DFT results

Compound, System, Theory, Remark, Resistance ratio versus Cu with 2 nm liner at 10 nm trench width, Resistance ratio versus Cu with 2 nm liner at 20 nm trench width, Resistance ratio versus Cu with 2 nm liner at 50 nm trench width
a polycrystalline fcc Rh interconnect line with a 1 nm nonconducting liner, "trench twice as deep as wide, 295 K, diffuse walls, grains as long as the conductor is wide", r²SCAN + a Boltzmann-Landauer line model, not checked against measurements; some of the line model's inputs missed their lab checks; the comparison may favor copper; the functionals differ widely on the bulk resistivity, 0.758, 1.23, 1.81